Within DFT (LDA), wurtzite AlN co-doped with Zn (8.33% of cation sites) and Hf (8.33% of cation sites) ((0001) film, biaxial strain ε = -3%, one quasi-random cation arrangement in an Al$_{40}$Zn$_4$Hf$_4$N$_{48}$ cell) (remark: the same calculation in HSE06 missed its lab check) is found to have a calculated band gap E$_g$ (counting any defect levels) of 2.42 eV. Within HSE06 on r²SCAN+rVV10 geometries, polar orthorhombic (Pca21) HfO2 with Ba on 3.12% of the cation sites and compensating vacancies on 1.56% of the O sites ((001) film at -1% biaxial strain, one quasi-random Hf31BaO63 cell, uniform polarization reversal with oxygen crossing the cation planes, through Pbcm) is found to have a calculated band gap E$_g$ (at the transition state) of 5.17 eV. Within DFT (LDA), cerium-doped tetragonal-phase HfO$_2$ (P42/nmc), doping level 6.25% of cation sites (epitaxially strained to the (111) plane of the polar phase at -2% biaxial strain, in its own lowest-energy orientation, single Hf$_{30}$Ce$_2$O$_{64}$ SQS) (remark: not checked against measurements; the tetragonal cell is distorted, and is tetragonal only on average) is found to have a calculated band gap E$_g$ (counting any defect levels) of 2.24 eV. Gd-substituted wurtzite AlN (8.33% cation-site substitution) ((0001) film, +2% biaxial strain, one Al$_{44}$Gd$_4$N$_{48}$ SQS, lowest-barrier unconstrained switching path found, 48 f.u.) was studied in HSE06 on r²SCAN+rVV10 geometries (remark: 4f levels left out), where its calculated band gap E$_g$ (at the transition state) equals 4.31 eV. Within HSE06 on r²SCAN+rVV10 geometries, a bilayer of α-In2Se3-type Ga2Se3 (fourfold side up) on α-In2Se3-type Ga2Se3 (fourfold side down) in AbBcA CaBbC stacking (site order: bottom to top, uppercase = anion) (remark: not checked against measurements) is found to have a calculated band gap E$_g$ of 1.71 eV. a (001) superlattice of rutile TiO2 and SiO2 (3 and 3 cation planes in turn, stress-free, space group Amm2) was studied in HSE06 on r²SCAN+rVV10 geometries (remark: not checked against measurements), where its calculated band gap E$_g$ equals 3.34 eV. the perovskite polymorph of BaTiO$_3$ ((001)-oriented film under -2% biaxial strain, space group P4mm) was studied in HSE06 on r²SCAN+rVV10 geometries (remark: not checked against measurements), where its calculated band gap E$_g$ equals 3.37 eV. a HfS$_2$/CuInP$_2$S$_6$ heterostructure (monolayer on polar monolayer) (√3×√3 HfS$_2$ on the Cu side of the 1×1 polar layer, rotated 30°, polar layer strained to match and polarized toward the interface) was studied in HSE06 on r²SCAN+rVV10 geometries (remark: not checked against measurements), where its calculated band gap E$_g$ equals 1.63 eV. the α-PbO$_2$ phase of TiO$_2$ with 2 hafnium in place of titanium per 8 formula units (one quasi-random cell, stress-free, space group Pc) was studied in HSE06 on r²SCAN+rVV10 geometries (remark: not checked against measurements; the α-PbO2-type cell's phonons weren't tested), where its calculated band gap E$_g$ equals 4.49 eV. Within DD-PBE0 on r²SCAN+rVV10 geometries, the perovskite polymorph of SrSnO$_3$ (coherent (001) layer, biaxial misfit strain u$_m$ = +2%, Pnma phase) (remark: not checked against measurements) is found to have a calculated band gap E$_g$ of 3.80 eV. Within DFT (LDA), oxygen-doped wurtzite AlN (12.5% of the anion sites) with 4.17% compensating cation vacancies (σ = 0, Al$_{46}$N$_{42}$O$_6$ supercell) (remark: the same calculation in HSE06 missed its lab check) is found to have a calculated band gap E$_g$ (counting any defect levels) of 3.32 eV. Within DFT-HSE06, P21/c monoclinic HfO$_2$ with cation-site Sc (3.12%) and anion-site H (1.56%) (fully relaxed Hf$_{31}$ScO$_{63}$H supercell, one special quasi-random structure) (remark: not checked against measurements) is found to have a calculated band gap E$_g$ (counting any defect levels) of 5.75 eV. the NbOI$_2$-type NbOCl$_2$ monolayer (at +2% strain along the metal-oxygen chain axis with the other axis held, relaxed from a polar start) was studied in DFT-PBEsol (remark: not checked against measurements), where its calculated band gap E$_g$ equals 0.94 eV. Within HSE06 on r²SCAN+rVV10 geometries, polar Pca2₁ Hf$_{0.5}$Zr$_{0.5}$O$_2$ with cation-site Ta and anion-site N fractions of 6.25% and 3.12% respectively (stress-free, one SQS (Hf$_{15}$Zr$_{15}$Ta$_2$O$_{62}$N$_2$), homogeneous switching, polar layers become spacers and spacers become polar) (remark: another path to the same state is lower) is found to have a calculated band gap E$_g$ (at the transition state) of 5.17 eV. Within DFT (LDA), tetragonal (P42/nmc) Hf0.5Zr0.5O2 with Y on 12.5% of the cation sites and compensating vacancies on 3.12% of the O sites (clamped to the polar phase's (001) plane at -2% biaxial strain, in its own lowest orientation, one quasi-random Hf14Zr14Y4O62 cell) (remark: not checked against measurements) is found to have a calculated band gap E$_g$ (counting any defect levels) of 3.90 eV. wurtzite AlN co-doped with Ca (8.33% of cation sites) and Zr (8.33% of cation sites) (fully relaxed Al$_{40}$Ca$_4$Zr$_4$N$_{48}$ supercell, one special quasi-random structure) was studied in DFT-HSE06 (remark: this method missed its lab check), where its calculated band gap E$_g$ (counting any defect levels) equals 3.53 eV. Within HSE06 on r²SCAN+rVV10 geometries, the monoclinic polymorph of Hf$_{0.5}$Zr$_{0.5}$O$_2$ (space group P21/c) (epitaxially strained to the (001) plane of the polar phase at -2% biaxial strain, in its own lowest-energy orientation, single Hf$_{16}$Zr$_{16}$O$_{64}$ SQS) (remark: not checked against measurements) is found to have a calculated band gap E$_g$ of 5.50 eV. Zn+Ta co-substituted rocksalt GaN (cation-site fractions: 8.33% Zn, 4.17% Ta) (fully relaxed Ga$_{42}$Zn$_4$Ta$_2$N$_{48}$ supercell, one special quasi-random structure) was studied in HSE06 on r²SCAN+rVV10 geometries (remark: this method missed its lab check), where its calculated band gap E$_g$ (counting any defect levels) equals 2.02 eV. Within HSE06 on r²SCAN+rVV10 geometries, GaN, layered hexagonal structure, planar layers (constrained) (film constrained in plane to the (0001) net of the wurtzite phase, equibiaxial strain +3%) (remark: this method missed its lab check) is found to have a calculated band gap E$_g$ of 2.84 eV. Hf$_{0.5}$Zr$_{0.5}$O$_2$ in the tetragonal P42/nmc structure with Ca replacing 9.38% of the cations, charge-balanced by vacancies on 4.69% of the O sites (fully relaxed Zr$_{15}$Hf$_{14}$Ca$_3$O$_{61}$ supercell, one special quasi-random structure) was studied in HSE06 on r²SCAN+rVV10 geometries (remark: not checked against measurements; the tetragonal cell is distorted, and is tetragonal only on average; nearer to cubic than to tetragonal), where its calculated band gap E$_g$ (counting any defect levels) equals 5.36 eV. polar orthorhombic (Pca21) Hf0.5Zr0.5O2 with Ga on 18.8% of the cation sites and compensating vacancies on 4.69% of the O sites (stress-free, one quasi-random Hf13Zr13Ga6O61 cell) was studied in DFT-HSE06 (remark: not checked against measurements), where its calculated band gap E$_g$ (counting any defect levels) equals 5.38 eV. Within HSE06 on r²SCAN+rVV10 geometries, a 5-layer stack of WS2 in AbA BcB CaC AcA CaC stacking (site order: bottom to top, uppercase = anion) (remark: not checked against measurements) is found to have a calculated band gap E$_g$ of 1.65 eV. Sc-substituted wurtzite GaN (25% cation-site substitution) ((0001) film, biaxial strain ε = -2%, one quasi-random cation arrangement in a Ga$_{36}$Sc$_{12}$N$_{48}$ cell) was studied in DFT-PBEsol (remark: the same calculation in HSE06 missed its lab check), where its calculated band gap E$_g$ (counting any defect levels) equals 2.57 eV. oxygen-doped wurtzite AlN (6.25% of the anion sites) with 2.08% compensating cation vacancies ((0001)-oriented layer strained +2% along both in-plane axes, Al$_{47}$N$_{45}$O$_3$ cell) was studied in HSE06 on r²SCAN+rVV10 geometries (remark: this method missed its lab check), where its calculated band gap E$_g$ (counting any defect levels) equals 4.40 eV. rock salt ZnO with Cd on 41.7% of the cation sites (stress-free, one quasi-random Zn28Cd20O48 cell) was studied in HSE06 on r²SCAN+rVV10 geometries (remark: this method missed its lab check), where its calculated band gap E$_g$ (counting any defect levels) equals 1.54 eV. MgO in the rock-salt structure ((001)-oriented film under +1% biaxial strain, space group I4/mmm) was studied in DD-PBE0 on r²SCAN+rVV10 geometries (remark: not checked against measurements), where its calculated band gap E$_g$ equals 7.91 eV. Within r²SCAN+rVV10, layered hexagonal phase of Al$_{0.83}$Sc$_{0.17}$N with a lanthanum cation fraction of 8.33%, constrained to stay flat (fully relaxed Al$_{36}$Sc$_8$La$_4$N$_{48}$ supercell, one special quasi-random structure) (remark: the same calculation in HSE06 missed its lab check) is found to have a calculated band gap E$_g$ (counting any defect levels) of 1.94 eV. Within HSE06 on r²SCAN+rVV10 geometries, wurtzite AlN with Mg on 4.17% of the cation sites and O on 4.17% of the anion sites (fully relaxed Al$_{46}$Mg$_2$N$_{46}$O$_2$ supercell, one special quasi-random structure) (remark: this method missed its lab check) is found to have a calculated band gap E$_g$ (counting any defect levels) of 5.32 eV. Within HSE06 on r²SCAN+rVV10 geometries, the P4mm polymorph of PbTiO$_3$ in the bulk (at -3% biaxial strain in its (001) plane) (remark: not checked against measurements) is found to have a calculated band gap E$_g$ of 3.02 eV. wurtzite GaN with Zn on 33.3% of the cation sites and Nb on 16.7% of the cation sites (stress-free, one quasi-random Ga24Zn16Nb8N48 cell, lowest unconstrained path found for polarization reversal in 48 formula units) was studied in HSE06 on r²SCAN+rVV10 geometries, where its calculated band gap E$_g$ (at the transition state) equals 2.25 eV. the perovskite polymorph of KTaO$_3$ ((001) film at +1% biaxial strain, space group Amm2) was studied in HSE06 on r²SCAN+rVV10 geometries (remark: not checked against measurements), where its calculated band gap E$_g$ equals 3.65 eV. Within HSE06 on r²SCAN+rVV10 geometries, monoclinic (P21/c) ZrO$_2$ with La on 3.12% and Ga on 3.12% of cation sites and compensating vacancies on 1.56% of O sites (fully relaxed Zr$_{30}$LaGaO$_{63}$ supercell, one special quasi-random structure) (remark: not checked against measurements) is found to have a calculated band gap E$_g$ (counting any defect levels) of 4.87 eV.